Calculated properties

Within HSE06 on r2SCAN geometries, an In atom (bonded to 5 O; 3.54 Å from the defect) at an O vacancy (charge +2; the missing O was bonded to 2 In and 2 Zn; nearest metals In at 2.2 Å, In at 2.3 Å, Zn at 2.4 Å, Zn at 2.8 Å and Zn at 3.0 Å) in amorphous In-Ga-Zn oxide (In:Ga:Zn = 3:1:1) (remark: such values missed their lab check, which had only other elements; a learned potential made the glass) is found to have a quadrupole coupling C_Q of ¹¹⁵In of -130 MHz.
Within HSE06 on r2SCAN geometries, an In atom (bonded to 6 O; 3.56 Å from the defect) at interstitial H (charge -1; as H on metal; nearest metals In at 1.8 Å, Zn at 1.9 Å, Zn at 2.1 Å, Zn at 2.3 Å and In at 3.2 Å) in amorphous phase of InGaZnO₄ (3 K/ps quench) (remark: such values missed their lab check, which had only other elements; a learned potential made the glass; usually not the lowest form at this charge; includes a lasting rearrangement of the glass; the sign means little, as η is near 1) is found to have a quadrupole coupling C_Q of ¹¹⁵In of 145 MHz.
An In atom (bonded to 6 O; 3.51 Å from the defect) at interstitial H (charge -1; as a hydroxyl; nearest metals Ga at 2.5 Å, In at 2.6 Å, In at 2.8 Å, In at 2.9 Å and In at 3.0 Å) in amorphous In-Ga oxide (In:Ga = 1:1) was studied in r2SCAN (remark: such values missed their lab check, which had only other elements; a learned potential made the glass; metals trap two of the electrons, and in HSE06 such forms are almost never as stable as charge +1; includes a lasting rearrangement of the glass), where its quadrupole coupling C_Q of ¹¹⁵In equals 160 MHz and its field-gradient asymmetry η equals 0.59.
Within HSE06 on r2SCAN geometries, an In atom (bonded to 6 O at 2.02 to 2.49 Å) in amorphous In-Ga-Zn oxide (In:Ga:Zn = 10:1:1) (defect-free, quenched sample 1) (remark: such values missed their lab check, which had only other elements; a learned potential made the glass) is found to have a quadrupole coupling C_Q of ¹¹⁵In of -368 MHz.
Within LAK on r2SCAN geometries, an In atom (with a share of the trapped electrons; neighbours O at 2.11, 2.20, 2.24 and 2.31 Å; nearest metal In at 2.71 Å; 4.65 Å from the defect) at an O vacancy holding one H (charge -1; as H on metal; the missing O was bonded to 2 In and 2 Ga; nearest metals Ga at 2.0 Å, In at 2.2 Å, In at 2.4 Å, Ga at 2.5 Å and Ga at 3.3 Å) in amorphous In-Ga oxide (In:Ga = 3:1) (remark: such values missed their lab check, which had only other elements; a learned potential made the glass; it may ionize in a larger cell; metals trap two of the electrons, and in HSE06 such forms are almost never as stable as charge +1; includes a lasting rearrangement of the glass) is found to have a quadrupole coupling C_Q of ¹¹⁵In of -328 MHz and a field-gradient asymmetry η of 0.23.
An In atom (bonded to 5 O; 3.77 Å from the defect) at an O vacancy (charge 0; the missing O was bonded to 1 In, 1 Ga and 1 Zn; nearest metals Ga at 1.4 Å, In at 1.8 Å, Zn at 2.0 Å, In at 3.6 Å and In at 3.8 Å) in a-In–Ga–Zn–O with cation ratio In:Ga:Zn = 2:1:1 was studied in r2SCAN (remark: such values missed their lab check, which had only other elements; a learned potential made the glass), where its quadrupole coupling C_Q of ¹¹⁵In equals -206 MHz and its field-gradient asymmetry η equals 0.40.
Within HSE06 on r2SCAN geometries, an In atom (bonded to 5 O; 2.92 Å from the defect) at interstitial H (charge +1; as a hydroxyl; nearest metals Zn at 2.2 Å, Zn at 2.3 Å, In at 2.4 Å, Zn at 2.8 Å and In at 2.9 Å) in amorphous indium zinc oxide with an atomic In:Zn ratio of 1:1 (remark: such values missed their lab check, which had only other elements; a learned potential made the glass) is found to have a quadrupole coupling C_Q of ¹¹⁵In of 106 MHz.
Within LAK on r2SCAN geometries, an In atom (with a share of the trapped electrons; neighbours O at 2.13, 2.17 and 2.25 Å; nearest metal Zn at 2.64 Å; 1.4 Å from the defect) at an O vacancy (charge 0; the missing O was bonded to 2 In and 2 Zn; nearest metals In at 1.4 Å, Zn at 2.2 Å, Zn at 2.6 Å, Zn at 2.6 Å and In at 2.7 Å) in a-In–Ga–Zn–O with cation ratio In:Ga:Zn = 5:1:6 (remark: such values missed their lab check, which had only other elements; a learned potential made the glass; the sign means little, as η is near 1) is found to have a quadrupole coupling C_Q of ¹¹⁵In of -251 MHz and a field-gradient asymmetry η of 0.99.